Calculated properties

At the MEAM (force field) level, PdNi (C2/m) shows a bulk modulus of 188 GPa.
At the GGA-PBE level, MgCd₃O₄(010) surface (Amm2) (thickness t = 13.0 Å) (remark: doubtful: it includes the strain energy of another functional's geometry) shows a surface energy of 0.77 J/m2.
According to PBE0@PBE, HfZrO₄ (Pc) has a computed band gap of 6.75 eV.
According to LDA, the (001) surface of Fe2Si (I4/mmm) (8.8 Å film) has a work function of 4.56 eV.
According to GGA-PBEsol, Li₄CaMgSi₂(11-20) surface (R3m) (thickness t = 6.7 Å) has a computed smallest direct gap of 0.221 eV.
At the GGA-PBEsol level, the (10-10) surface of Ti2Ga (P63/mmc) (15.5 Å film) shows a work function of 3.92 eV.
According to PET-OMat-S (machine-learned potential), a neutral Ga monovacancy (VGa) in CuPt-ordered InGaSb₂ (28 atoms per supercell, pure elements as reference) has a formation energy of 1.91 eV.
According to GGA-PBEsol, Li₂TiO₃(010) surface (Immm) (thickness t = 7.9 Å) has a mean distance to the nearest neighbour of 1.927 Å, a distance between the film's outermost nuclei of 6.269 Å and a shortest distance between two atoms of 1.769 Å.
According to MACE-MPA-0 (machine-learned potential), Ga replacing Ti (GaTi) in Sc₃TiN₄ (Pm-3m) (1/4 substitution) has a substitution energy of 3.67 eV.
According to HSE06@PBE, GaPO₄(110) surface (C222₁) (thickness t = 5.0 Å) has an electron affinity of 3.33 eV.
According to Tersoff (force field), SiGe3 (P-4m2) has a volume of 21.9 Å³/atom.
According to optB88-vdW, a two-dimensional crystal of PtS₂ (P-3m1) (2L) has a cleavage energy of 0.43 J/m2.
According to RPBE, a substitutional Al atom (AlCo) in Co (Fm-3m) (1/27 substitution) has a density of states within about 0.4 eV of the Fermi level of 1.090 states/eV per atom, a spin polarisation near the Fermi level of -59.83 %, a net spin moment of the cell of 39.99 μB and a largest spin moment on one atom of 1.639 μB.
At the r2SCAN+rVV10 level, I replacing Se (ISe) in 1T-PtSe₂ (1/18 substitution) (remark: doubtful: it includes the strain energy of another functional's geometry) shows a substitution energy of 0.74 eV.
According to PW91, Hf3Nb3C5 (Cm) has a density of states within about 0.4 eV of the Fermi level of 0.297 states/eV per atom.
According to GGA-PBE, YbZrSi₂ (Amm2) has a volume of 19.9 Å³/atom.
At the GGA-PBE level, ZrCuInBi(100) surface (P4/nmm) (thickness t = 4.2 Å) shows a surface energy of 0.55 J/m2.
According to GGA-PBEsol, O replacing P (OP) in zinc-blende BP (1/27 substitution) (remark: doubtful) has a substitution energy of 0.98 eV.
According to GGA-PBE, GeSi₂N₄(010) surface (P2₁/m) (thickness t = 7.4 Å) has an ionization energy of 5.82 eV.
At the rSCAN level, B₂NP(11-20) surface (R3m) (thickness t = 5.8 Å) shows an electron affinity of 4.16 eV.
According to LDA, a two-dimensional crystal of InGaSeTe (R3m) (4L) (remark: doubtful) has an electron affinity of 5.18 eV.
According to GGA-PBEsol, Cd₅ZnSe₃Te₃ (Cm) has a formation energy of -0.46 eV/atom.
According to HSE06@PBE, the (10-10) surface of PbCdSSe (P63mc) (3.6 Å film) has an ionization energy of 5.59 eV.
According to TPSS, a two-dimensional crystal of BiSbSe₂Te (R-3m) (1-layer slab) (remark: doubtful: it includes the strain energy of another functional's geometry) has a formation energy of -0.27 eV/atom.